Within HSE06, Mn2Al3Ga3 (space group No. 21) (-2.4% biaxial strain in the (001) plane) is found to have a net magnetic moment of 0.87 μB/atom.
Within rVV10, C6H2F4 (space group P21/c) is found to have a formation energy of -0.70 eV/atom.